Calculated properties

BaAg$_{2}$Al$_{2}$ (space group I4/mmm)
functional: MACE-MPA-0 (machine-learned potential)
bulk modulus: 38 GPa

CoAg3TiAl3 (space group P2)
functional: MACE-MPA-0 (machine-learned potential)
bulk modulus: 109 GPa

Ti$_{3}$Ni$_{2}$AgAl$_{15}$ (space group Cm)
functional: EAM (force field)
remark: doubtful: it relaxed to a cell whose proportions differ from the given one's by over 8%
bulk modulus: 76 GPa

Au3Ag2 (space group I4/mmm)
functional: PBEsol
bulk modulus: 153 GPa

Ba2In6Sn (space group P-3m1)
functional: PBEsol
bulk modulus: 39 GPa

Cr$_{3}$Pt$_{2}$Au$_{3}$ (space group Cmmm)
functional: PET-OMat-S (machine-learned potential)
remark: not the ground state
bulk modulus: 144 GPa

CaAsSe$_{3}$ (space group P1)
functional: PBEsol
bulk modulus: 22 GPa

Zn$_{4}$CdIn$_{3}$Ga$_{4}$ (space group I4mm)
functional: PET-MAD-S 1.6 (machine-learned potential)
bulk modulus: 52 GPa

Li$_{6}$Ac$_{2}$As$_{3}$P (space group Cm)
functional: PBEsol
bulk modulus: 52 GPa

Li$_{2}$AlGaSe$_{4}$ (space group Pc)
functional: PET-OMat-S (machine-learned potential)
bulk modulus: 36 GPa

Ca$_{3}$Ag$_{7}$Zn$_{2}$ (space group R$\bar{3}$m)
functional: MACE-MPA-0 (machine-learned potential)
bulk modulus: 50 GPa

Cd$_{5}$HgS$_{2}$Se$_{4}$ (space group P3)
functional: PBEsol
bulk modulus: 54 GPa

Yb$_{2}$AgAuIn$_{4}$ (space group Amm2)
functional: PBEsol
bulk modulus: 67 GPa

MnRhTe (space group F$\bar{4}$3m)
functional: PET-OMat-S (machine-learned potential)
bulk modulus: 106 GPa

double perovskite Ba2NiMoO6 (space group Fm-3m)
functional: r2SCAN+rVV10
bulk modulus: 151 GPa

Pd$_{2}$Ag$_{2}$Al (space group I4/mmm)
functional: PET-OMAD-S (machine-learned potential)
bulk modulus: 139 GPa

Ta$_{6}$InSn (space group Pm$\bar{3}$)
functional: SevenNet-0 (machine-learned potential)
remark: doubtful: the cell is unstable against strain in DFT
bulk modulus: 190 GPa

Cu2CdSnBi2 (space group P-4m2)
functional: PBEsol
bulk modulus: 71 GPa

Mg$_{2}$AlGaTe$_{2}$Se$_{3}$ (space group C2/m)
functional: PET-OMAD-S+D3(BJ) (machine-learned potential)
bulk modulus: 45 GPa

SrRuPF (space group P4/nmm)
functional: PBEsol
bulk modulus: 92 GPa

AgCdHgAlTe$_{4}$ (space group I$\bar{4}$)
functional: r²SCAN
bulk modulus: 43 GPa

LiRaAgAs2 (space group I-4m2)
functional: PBEsol
bulk modulus: 54 GPa

Fe$_{3}$Pd$_{5}$ (space group P4/mmm)
functional: EAM (force field)
bulk modulus: 182 GPa

Au5Sn2Sb2 (space group C2/m)
functional: PBEsol
bulk modulus: 82 GPa